LiSScSe in Cc, no. 9
functional: GGA-PBEsol
shear modulus (VRH average): 8.80 GPa
isotropic Young's modulus in the Voigt–Reuss–Hill (VRH) scheme: 24.35 GPa
ω_max(Γ) of the simulation cell: 347.6 1/cm
VRH Poisson's ratio: 0.384
polycrystalline P-wave velocity: 4.070 km/s
aggregate shear-wave velocity VS: 1.767 km/s

hexagonal close-packed Lu
functional: r²SCAN
average DOS within approximately ±0.2 eV of the Fermi level: 1.646 states/eV per atom
average electron speed at the Fermi level: 3.036 10⁵ m/s
polarization-averaged intraband plasma energy: 4.113 eV
Drude plasma frequency for light polarized in the basal plane: 3.420 eV
bare c-axis plasma frequency ωp,c: 5.229 eV
ρ × λ (directional average): 10.06 10⁻¹⁶ Ω m²

AlCa3Ga2NbO14Si2 in C2, no. 5, uniaxially strained by +1% along [100]
functional: GGA-PBEsol
static dielectric constant ε0: 26

PbSe2Zn in Pmn2_1, no. 31
functional: GGA-PBEsol
aggregate shear-wave velocity VS: 1.156 km/s
θD from elastic constants: 129.4 K

ordered Ta0.5Nb0.5W in P2/m, no. 10
functional: r²SCAN
volume per atom: 17 Å3/atom

ordered Mg0.5Cd0.25Zn0.25O in R-3m, no. 166, under 15 GPa pressure
functional: PET-OMat-S (machine-learned potential)
volume per atom: 10 Å3/atom

Al2GaMoSc2 in C2/m, no. 12
functional: HSE
remark: without LO-TO splitting
top zone-centre optical mode: 427 1/cm

BGa4P5 in I-4, no. 82
functional: HISS
volume per atom: 18 Å3/atom